Computed values

Compound, Case, Method, Remark, Result
gaseous CoClBr2, name: dibromochlorocobalt, G0W0@ωB97X-D3(BJ)//ωB97X-D3(BJ), not checked against measurements, "binding energy of occupied level 19 (counted from the highest, with levels of like energy grouped) 15.4 eV; binding energy of occupied level 20 (counted from the highest, with levels of like energy grouped) 16.0 eV; binding energy of occupied level 21 (counted from the highest, with levels of like energy grouped) 16.3 eV; binding energy of occupied level 22 (counted from the highest, with levels of like energy grouped) 24.1 eV; binding energy of occupied level 23 (counted from the highest, with levels of like energy grouped) 24.6 eV; binding energy of occupied level 24 (counted from the highest, with levels of like energy grouped) 25.2 eV"
gaseous WF3Cl2, name: dichlorotrifluorotungsten, G0W0@ωB97X-D3(BJ)//ωB97X-D3(BJ), not checked against measurements, "binding energy of occupied level 19 (counted from the highest, with levels of like energy grouped) 36.1 eV; binding energy of occupied level 20 (counted from the highest, with levels of like energy grouped) 37.6 eV"
gaseous Pd(acac), name: (acetylacetonato)palladium, G0W0@ωB97X-D3(BJ)//ωB97X-D3(BJ), not checked against measurements, "binding energy of occupied level 19 (counted from the highest, with levels of like energy grouped) 14.9 eV; binding energy of occupied level 20 (counted from the highest, with levels of like energy grouped) 15.9 eV; binding energy of occupied level 21 (counted from the highest, with levels of like energy grouped) 16.2 eV; binding energy of occupied level 22 (counted from the highest, with levels of like energy grouped) 17.3 eV; binding energy of occupied level 23 (counted from the highest, with levels of like energy grouped) 19.1 eV; binding energy of occupied level 24 (counted from the highest, with levels of like energy grouped) 22.3 eV"
gaseous SiH2(NsBu2), name: (di-sec-butylamido)dihydridosilicon, G0W0@ωB97X-D3(BJ)//ωB97X-D3(BJ), not checked against measurements, "binding energy of occupied level 19 (counted from the highest, with levels of like energy grouped) 16.2 eV; binding energy of occupied level 20 (counted from the highest, with levels of like energy grouped) 17.1 eV; binding energy of occupied level 21 (counted from the highest, with levels of like energy grouped) 18.7 eV; binding energy of occupied level 22 (counted from the highest, with levels of like energy grouped) 19.5 eV; binding energy of occupied level 23 (counted from the highest, with levels of like energy grouped) 20.7 eV; binding energy of occupied level 24 (counted from the highest, with levels of like energy grouped) 21.2 eV"
gaseous Pt(C2Me2)(CO)2, name: (2-butyne)dicarbonylplatinum, G0W0@ωB97X-D3(BJ)//ωB97X-D3(BJ), not checked against measurements, "binding energy of occupied level 19 (counted from the highest, with levels of like energy grouped) 35.0 eV"
gaseous MoO(OEt), name: ethoxooxomolybdenum, G0W0@ωB97X-D3(BJ)//ωB97X-D3(BJ), not checked against measurements, "binding energy of occupied level 19 (counted from the highest, with levels of like energy grouped) 30.6 eV"
gaseous Ir(C5Me5)(C2H4)2, name: bis(ethylene)(pentamethylcyclopentadienyl)iridium, G0W0@ωB97X-D3(BJ)//ωB97X-D3(BJ), not checked against measurements, "binding energy of occupied level 19 (counted from the highest, with levels of like energy grouped) 15.7 eV; binding energy of occupied level 20 (counted from the highest, with levels of like energy grouped) 17.1 eV; binding energy of occupied level 21 (counted from the highest, with levels of like energy grouped) 18.4 eV; binding energy of occupied level 22 (counted from the highest, with levels of like energy grouped) 18.8 eV; binding energy of occupied level 23 (counted from the highest, with levels of like energy grouped) 20.3 eV; binding energy of occupied level 24 (counted from the highest, with levels of like energy grouped) 23.0 eV"
gaseous IrCp(CO)(CNMe), name: carbonyl(cyclopentadienyl)(methyl isocyanide)iridium, G0W0@ωB97X-D3(BJ)//ωB97X-D3(BJ), not checked against measurements, "binding energy of occupied level 19 (counted from the highest, with levels of like energy grouped) 24.7 eV; binding energy of occupied level 20 (counted from the highest, with levels of like energy grouped) 27.1 eV; binding energy of occupied level 21 (counted from the highest, with levels of like energy grouped) 29.5 eV; binding energy of occupied level 22 (counted from the highest, with levels of like energy grouped) 33.1 eV"
gaseous Hf(CH2Ph)Cl3, name: (benzyl)trichlorohafnium, G0W0@ωB97X-D3(BJ)//ωB97X-D3(BJ), not checked against measurements, "binding energy of occupied level 19 (counted from the highest, with levels of like energy grouped) 21.9 eV; binding energy of occupied level 20 (counted from the highest, with levels of like energy grouped) 23.9 eV; binding energy of occupied level 21 (counted from the highest, with levels of like energy grouped) 24.2 eV; binding energy of occupied level 22 (counted from the highest, with levels of like energy grouped) 24.5 eV; binding energy of occupied level 23 (counted from the highest, with levels of like energy grouped) 24.5 eV; binding energy of occupied level 24 (counted from the highest, with levels of like energy grouped) 24.6 eV"
gaseous CrO2(NEtMe)2, name: bis(ethylmethylamido)dioxochromium, G0W0@ωB97X-D3(BJ)//ωB97X-D3(BJ), not checked against measurements, "binding energy of occupied level 19 (counted from the highest, with levels of like energy grouped) 19.6 eV; binding energy of occupied level 20 (counted from the highest, with levels of like energy grouped) 21.9 eV; binding energy of occupied level 21 (counted from the highest, with levels of like energy grouped) 24.1 eV; binding energy of occupied level 22 (counted from the highest, with levels of like energy grouped) 27.3 eV; binding energy of occupied level 23 (counted from the highest, with levels of like energy grouped) 27.5 eV; binding energy of occupied level 24 (counted from the highest, with levels of like energy grouped) 27.6 eV"
gaseous TaF5(thf), name: pentafluoro(tetrahydrofuran)tantalum, G0W0@ωB97X-D3(BJ)//ωB97X-D3(BJ), not checked against measurements, "binding energy of occupied level 19 (counted from the highest, with levels of like energy grouped) 21.1 eV; binding energy of occupied level 20 (counted from the highest, with levels of like energy grouped) 25.2 eV; binding energy of occupied level 21 (counted from the highest, with levels of like energy grouped) 26.3 eV; binding energy of occupied level 22 (counted from the highest, with levels of like energy grouped) 33.6 eV; binding energy of occupied level 23 (counted from the highest, with levels of like energy grouped) 35.4 eV; binding energy of occupied level 24 (counted from the highest, with levels of like energy grouped) 36.3 eV"
gaseous CoCl2(tmeda), name: dichloro(tetramethylethylenediamine)cobalt, G0W0@ωB97X-D3(BJ)//ωB97X-D3(BJ), not checked against measurements, "binding energy of occupied level 19 (counted from the highest, with levels of like energy grouped) 13.0 eV; binding energy of occupied level 20 (counted from the highest, with levels of like energy grouped) 13.2 eV; binding energy of occupied level 21 (counted from the highest, with levels of like energy grouped) 13.3 eV; binding energy of occupied level 22 (counted from the highest, with levels of like energy grouped) 13.4 eV; binding energy of occupied level 23 (counted from the highest, with levels of like energy grouped) 13.7 eV; binding energy of occupied level 24 (counted from the highest, with levels of like energy grouped) 13.8 eV"